1. Sr2Au3Al4Sb in No. 115, neutral Sr vacancy (V_Sr), 30 atoms per supercell: DFT-HSE06 electronic density of states near the Fermi level (within about 0.4 eV) 0.359 states/eV per atom
2. D03 Mn3Si, substitutional Sb impurity at the Mn site (Sb_Mn) (next to 8 Mn), 1-in-24 replacement: DFT (LDA) electronic density of states near the Fermi level (within about 0.4 eV) 1.048 states/eV per atom, spin polarization near the Fermi level 42.87 %, total magnetic moment per cell 9.222 μB, largest atomic spin magnetic moment 1.925 μB
3. Zr3GeN in No. 63: r2SCAN+SOC electronic density of states near the Fermi level (within about 0.4 eV) 0.427 states/eV per atom
4. Ir6Zn5Ge in No. 65: MS-PBEl electronic density of states near the Fermi level (within about 0.4 eV) 0.517 states/eV per atom